When Ba2Zn2Bi2O (barium zinc bismuth oxide) in #194 is calculated with HSE06, the computed minimum direct band gap is 0.36 eV and the computed electronic band gap Eg with SOC included is 0.00 eV.

When Pd6ZnSb (palladium zinc antimonide) in #123 is calculated with r2SCAN, the distance between nearest palladium atoms is 2.73 Å, the shortest Pd–Sb bond length is 2.78 Å and the shortest Pd–Zn bond length is 2.78 Å.

We ran r2SCAN on Ti4CrTc5 intermetallic in #123 and found that its Ti 3d PDOS at EF (states/eV/Ti atom) is 0.45, its Cr 3d PDOS at EF (states/eV/Cr atom) is 0.63 and its Tc 4d PDOS at EF (states/eV/Tc atom) is 0.80.

When RaSrLaBiO6 in #2 is calculated with r2SCAN, the computed smallest direct gap including spin–orbit coupling (SOC) is 2.73 eV.

We ran r2SCAN on Eu3Rh intermetallic in #62 and found that its cell volume per atom is 30.8 A^3/atom.

When Ba8PdAu4 intermetallic in #166 is calculated with r2SCAN, the reflectivity at 450 nm is 41 %, the reflectivity at 550 nm is 58 %, the reflectivity at 633 nm is 59 % and the reflectivity at 650 nm is 59 %.

We ran r2SCAN+rVV10 on KTl2YBr6 (potassium thallium yttrium bromide) in #146 and found that its cell volume per atom is 36.3 A^3/atom.

When Y4OsBr4 (yttrium osmium bromide) in #15 is calculated with r2SCAN+rVV10, the average Bader volume of Y is 17.2 Å3, the average Bader volume of Os is 38.2 Å3 and the average Bader volume of Br is 35.1 Å3.